crystal & system & theory & Wiberg bond index of the Zr–O bond to the leaving group & IAO-derived charge of the zirconium center [e] & partial charge on the leaving oxygen from intrinsic atomic orbital analysis [e] \\
\hline
the first intermediate in the aqueous cleavage of the Zr-O bond of Zr(OH)3-OZr(OH)3 (a cluster model of ZrO2) by H3PO4 & no further explicit waters, etchant at 1 mol/L, a path on which the metal first binds the new group; at this point: with the bond whole and a new group other than water on the metal & ωB97M-V/SMD//B3LYP-D4 & 0.89 & 1.81 & -0.81 \\